DFT results

- AlPtCu2 (P2/m): DFT (PBE) formation energy -0.42 eV per atom
- tetragonal O2 Rh1 S2 Sr2 (No. 139): MACE-MPA-0 (machine-learned potential) formation energy -1.59 eV per atom
- MnFePtNi (Pmmm): DFT (PBE) (remark: not the ground state; doubtful: it includes the strain energy of another functional's geometry) formation energy -0.09 eV per atom
- trigonal hafnium zirconium niobium selenide (HfZrNbSe6) (No. 156): vdW-DF2 (remark: doubtful: it includes the strain energy of another functional's geometry) formation energy -1.08 eV per atom
- ZrTiN2Br2 (Pmm2): PBE+D3(BJ) formation energy -1.62 eV per atom
- PdNi3Si4 (Pm): DFT (PBEsol) formation energy -0.58 eV per atom
- rhombohedral lead mercury selenide (PbHgSe2) (No. 160): rev-vdW-DF2 formation energy -0.26 eV per atom
- orthorhombic titanium molybdenum silicide (TiMoSi4) (No. 22): DFT (PBE) (remark: doubtful: it includes the strain energy of another functional's geometry) formation energy -0.50 eV per atom
- CdCl2 (Pnnm): rSCAN (remark: doubtful: it includes the strain energy of another functional's geometry) formation energy -1.32 eV per atom; vs measured: CdCl2 (trigonal, R-3m): formation enthalpy -392 kJ/mol
- tetragonal CoCuAl2 intermetallic (No. 99): DFT (PBEsol) formation energy -0.23 eV per atom
- cubic barium cobalt germanide (BaCoGe) (No. 198): DFT (PBE) formation energy -0.27 eV per atom
- monoclinic strontium ruthenium tin oxide (Sr2RuSnO6) (No. 12): r2SCAN+rVV10 (remark: doubtful: it includes the strain energy of another functional's geometry) formation energy -2.32 eV per atom